Calculated properties

- TaCp(CO)4 adsorbed on Si-terminated TaSi2(10-12): detailed balance with unit sticking on r²SCAN+rVV10//rev-vdW-DF2 (remark: the same calculation in rev-vdW-DF2 missed its lab check on binding energies; the surface itself rearranges) lg(k$_{des}$/s⁻¹) at T = 200 °C 5.4, lg(k$_{des}$/s⁻¹) at T = 300 °C 7.9, lg(k$_{des}$/s⁻¹) at T = 400 °C 9.6
- planar-constrained hexagonal h-AlN with 16.7% of the cations replaced by Ca and 16.7% by Ti, relaxed lattice parameters and positions (zero stress), one Al$_{32}$Ca$_{8}$Ti$_{8}$N$_{48}$ SQS, no configurational averaging: DFT (LDA) (remark: not checked against measurements) energy relative to the wurtzite phase 115.3 meV per formula unit